BEEF-vdW gives the (0 1 0) surface of TiMo3 (No. 71) (4.4 Å film) a density of states within about 0.2 eV of the Fermi level of 1.492 states/eV per atom. GGA-PBEsol predicts that the neutral titanium vacancy (V_Ti) in Ti2NbSn (No. 225) (32-atom cell, from the pure elements) has a defect formation energy of 2.08 eV. GGA-PBEsol gives Zr3RuO (Cmcm) a lowest optical phonon at the zone centre (negative if imaginary) of 82.56 cm⁻¹. HSE predicts that the neutral magnesium vacancy (V_Mg) in MgMnO2 (No. 12) (32-atom cell, from the pure elements) (remark: doubtful: it includes the strain energy of another functional's geometry) has a defect formation energy of 4.12 eV. r²SCAN predicts that a calcium dopant on a lithium site (Ca_Li) in LiIrF6 (No. 148) (1 in 4) has a net spin moment of the cell of 7 μB and a largest spin moment on one atom of 1.008 μB. PET-OMAD-S (machine-learned potential) gives CaAuCuGe2 (I-4m2) (remark: without LO-TO splitting) a top optical phonon of 242 cm⁻¹. HSE predicts that Ag substituting for Mg in BaMgZn2 (R-3m) (25% Ag) has a density of states within about 0.4 eV of the Fermi level of 0.573 states/eV per atom. r²SCAN predicts that CdPbAsP (Cc) has a volume of 28.5 Å³ per atom. GGA-PBEsol predicts that a zinc dopant on an aluminum site (Zn_Al) (next to 4 Rh and 4 Ru) in RuRhCoAl3 (No. 99) (1 in 12) has a substitution energy of 1.49 eV. HSE predicts that an antimony dopant on a boron site (Sb_B) in silver tetracyanoborate (No. 215) (1 in 4) has a substitution energy of 4.03 eV. GGA-PBEsol predicts that Ni7Al (No. 139) (remark: without LO-TO splitting) has a top optical phonon of 344 cm⁻¹. HSE predicts that the (010) surface of Ba4Ag2N (P21/m) (7.7 Å film) (remark: doubtful: the cells may differ in a second way, such as a distortion that only some of them made, so their differences needn't come from the stated change) has a density of states within about 0.2 eV of the Fermi level of 0.615 states/eV per atom. r2SCAN0+SOC gives Rb substituting for Cs in CsZn4As3 (P4/mmm) (1 in 4) a theoretical widest gap near the Fermi level of 1.427 eV and a theoretical gap between filled and empty levels of 1.427 eV. GGA-PBEsol gives SrLa2Cu3Ag3 (No. 189) a density of states within about 0.4 eV of the Fermi level of 0.618 states/eV per atom and an energy of mixing from SrLa2Cu6 and SrLa2Ag6 in the P6/mmm structure of 20.93 meV/atom. r²SCAN gives GaAl3InBP6 (No. 8) an energy of formation of -0.44 eV per atom. AM05 predicts that Zr3Ti3FeSe2 (P31m) has a density of states within about 0.4 eV of the Fermi level of 0.830 states/eV per atom.